According to transition-state theory on optB88-vdW//r²SCAN+rVV10 (no better than guessing on published processes), the initial uptake of TaCl5 after the inhibitor aniline (100 Pa; a layer with a one-molecule gap in each cell wherever it stays) on bare Cu(111) vs. a-SiO2 (4.1 OH/nm²) (precursor partial pressure 10 Pa) (remark: r2SCAN+rVV10 missed its lab check on sticking probabilities; first steps on ideal surfaces, not a film's selectivity; one patch of a glass that a learned potential made; the limits are for a further step that takes 1 s or no time; the slab has a lower form; this approach missed its lab check on selectivity) has a lower limit of log10 of the uptake rate on Cu(111) over that on SiO2 (250 °C) of -4.8, a lower limit of log10 of the uptake rate on Cu(111) over that on SiO2 (400 °C) of -7.4, a lower limit of log10 of the uptake rate on Cu(111) over that on SiO2 (550 °C) of -8.9, a upper limit of log10 of the uptake rate on Cu(111) over that on SiO2 (250 °C) of 0.0, a upper limit of log10 of the uptake rate on Cu(111) over that on SiO2 (400 °C) of 0.0 and a upper limit of log10 of the uptake rate on Cu(111) over that on SiO2 (550 °C) of -0.1.